r²SCAN+rVV10 shifted to the HSE06 gap run on C5H4ClNO (Fdd2) finished: long-wavelength refractive index = 1.79, electronic contribution to the dielectric constant = 3.20, 589 nm refractive index = 1.84, long-wavelength birefringence = 0.351, birefringence Δn at 589 nm = 0.400, Abbe number = 21
r²SCAN shifted to the HSE06 gap run on AgCr₂PaO₈ (I4̄m2) finished: long-wavelength refractive index = 2.40, electronic contribution to the dielectric constant = 5.76, 589 nm refractive index = 2.62, long-wavelength birefringence = 0.013, birefringence Δn at 589 nm = 0.059, optical absorption edge at 1 μm⁻¹ (direct transitions only) = 2.40 eV
r²SCAN+rVV10 shifted to the HSE06 gap run on AlNS2Cl6 (P21/m) finished: long-wavelength refractive index = 1.93, electronic contribution to the dielectric constant = 3.71, 589 nm refractive index = 2.07, long-wavelength birefringence = 0.267, birefringence Δn at 589 nm = 0.407, Abbe number = 5.5
r²SCAN+rVV10 shifted to the HSE06 gap run on RbK₂TlCl₄ (P2/m) finished: long-wavelength refractive index = 1.68, electronic contribution to the dielectric constant = 2.83, 589 nm refractive index = 1.71, long-wavelength birefringence = 0.007, birefringence Δn at 589 nm = 0.008, Abbe number = 31
r²SCAN shifted to the HSE06 gap run on Fr2KLaF6 (Fm-3m) finished: long-wavelength refractive index = 1.51, electronic contribution to the dielectric constant = 2.28, 589 nm refractive index = 1.52, Abbe number = 79, optical absorption edge at 1 μm⁻¹ (direct transitions only) = 8.22 eV, calculated optical absorption onset relative to E_g = 0.43 eV
r²SCAN shifted to the HSE06 gap run on K₅(AsO₄)F₂ (Amm2) finished: long-wavelength refractive index = 1.51, electronic contribution to the dielectric constant = 2.28, 589 nm refractive index = 1.52, long-wavelength birefringence = 0.003, birefringence Δn at 589 nm = 0.002, Abbe number = 59
r²SCAN shifted to the HSE06 gap + spin-orbit coupling run on Fr₂Ga₃ (I4/mmm) finished: long-wavelength refractive index = 4.30, electronic contribution to the dielectric constant = 18.5, 589 nm refractive index = 3.97, long-wavelength birefringence = 0.294, birefringence Δn at 589 nm = 0.694, optical absorption edge at 1 μm⁻¹ (direct transitions only) = 0.73 eV
r²SCAN+rVV10 shifted to the HSE06 gap run on AgAuSe (Cc) finished: long-wavelength refractive index = 2.93, electronic contribution to the dielectric constant = 8.60, 589 nm refractive index = 3.53, long-wavelength birefringence = 0.216, birefringence Δn at 589 nm = 0.447, optical absorption edge at 1 μm⁻¹ (direct transitions only) = 2.04 eV
r²SCAN shifted to the HSE06 gap run on Na₃Sc(BO₃)₂ (P2₁/c) finished: long-wavelength refractive index = 1.66, electronic contribution to the dielectric constant = 2.75, 589 nm refractive index = 1.68, long-wavelength birefringence = 0.067, birefringence Δn at 589 nm = 0.071, Abbe number = 47
r²SCAN shifted to the HSE06 gap run on CePa₂O₇ (R3̄m) finished: long-wavelength refractive index = 2.32, electronic contribution to the dielectric constant = 5.37, 589 nm refractive index = 2.42, long-wavelength birefringence = 0.072, birefringence Δn at 589 nm = 0.095, Abbe number = 15
r²SCAN+rVV10 shifted to the HSE06 gap run on C₁₈H₂₈CoN₁₄O₂S₂ (P1̄) finished: long-wavelength refractive index = 1.65, electronic contribution to the dielectric constant = 2.73, 589 nm refractive index = 1.67, long-wavelength birefringence = 0.175, birefringence Δn at 589 nm = 0.190, Abbe number = 48
r²SCAN shifted to the HSE06 gap + spin-orbit coupling run on AcHICl (R3m) finished: long-wavelength refractive index = 2.02, electronic contribution to the dielectric constant = 4.10, 589 nm refractive index = 2.08, long-wavelength birefringence = 0.050, birefringence Δn at 589 nm = 0.058, Abbe number = 25
r²SCAN+rVV10 shifted to the HSE06 gap run on SrYAlSe₄ (P2₁/m) finished: long-wavelength refractive index = 2.43, electronic contribution to the dielectric constant = 5.89, 589 nm refractive index = 2.58, long-wavelength birefringence = 0.053, birefringence Δn at 589 nm = 0.044, optical absorption edge at 1 μm⁻¹ (direct transitions only) = 3.13 eV
r²SCAN+rVV10 shifted to the HSE06 gap run on Cs5TcO4Cl2 (Amm2) finished: long-wavelength refractive index = 1.74, electronic contribution to the dielectric constant = 3.03, 589 nm refractive index = 1.78, long-wavelength birefringence = 0.029, birefringence Δn at 589 nm = 0.036, Abbe number = 16
r²SCAN+rVV10 shifted to the HSE06 gap run on Hg₂GeSe₄ (I4̄) finished: long-wavelength refractive index = 3.00, electronic contribution to the dielectric constant = 9.01, 589 nm refractive index = 3.39, long-wavelength birefringence = 0.085, birefringence Δn at 589 nm = 0.112, optical absorption edge at 1 μm⁻¹ (direct transitions only) = 1.29 eV
r²SCAN+rVV10 shifted to the HSE06 gap run on C₂H₈Cl₂N₄NiS₂ (Cc) finished: long-wavelength refractive index = 1.78, electronic contribution to the dielectric constant = 3.15, 589 nm refractive index = 1.81, long-wavelength birefringence = 0.173, birefringence Δn at 589 nm = 0.193, Abbe number = 25